DFT results

KNa2SbCl6 (space group R3), Pb substituting for Na (site 1 of 2), 1 in 8 / PBEsol / energy of substitution: 3.3 eV
hexagonal hafnium gallium carbide (Hf₄GaC₃) (space group P6₃/mmc), N(C) center (site 2 of 2), site fraction 1/18 / PBEsol (remark: doubtful) / energy of substitution: -2.0 eV
monoclinic Pd-Ni compound Pd₃Ni (space group C2/m), Co(Ni) center, site fraction 1/8 / r2SCAN / energy of substitution: -0.1 eV
tetragonal copper indium telluride (CuInTe₂) (space group I4̄2d), Bi(Cu) center, site fraction 1/8 / PET-OMat-S (machine-learned potential) / energy of substitution: 1.6 eV
orthorhombic palladium mercury rhodium oxide (PdHgRh₂O₆) (space group Cmmm), As(O) center (2-fold site), site fraction 1/18 / r²SCAN+D3(BJ) / energy of substitution: 2.6 eV
rhombohedral Cr-Al compound Cr₅Al₈ (space group R3m), Sn(Al) center (next to 9 Al and 3 Cr), site fraction 1/16 / optPBE-vdW (remark: doubtful: it includes the strain energy of another functional's geometry) / energy of substitution: 2.0 eV
ScTl2SbTe4 (space group P2/m), Pb substituting for Tl (site 1 of 2), 1 in 8 / HSE06 (remark: doubtful: it includes the strain energy of another functional's geometry) / energy of substitution: 0.7 eV
BiTaO4 (space group Pnc2), Ga substituting for Bi, 1 in 4 / WC (remark: doubtful: it includes the strain energy of another functional's geometry) / energy of substitution: -0.5 eV
InSbO₃, Ge(In) center in a sheet, site fraction 1/6 / PET-OMat-S (machine-learned potential) / energy of substitution: 0.9 eV
monoclinic Ag₂HgSnSSe₃ (space group Cm), Au(Hg) center, site fraction 1/4 / TPSS (remark: doubtful: it includes the strain energy of another functional's geometry) / energy of substitution: 1.1 eV
tetragonal La-Rh-In compound La₂Rh₂In (space group P4/mbm), Y(La) center, site fraction 1/12 / MACE-MPA-0 (machine-learned potential) / energy of substitution: 0.0 eV
monoclinic Ta₆Nb₂CN₃ (space group P2/m), Sb(Nb) center, site fraction 1/4 / PBEsol / energy of substitution: 3.8 eV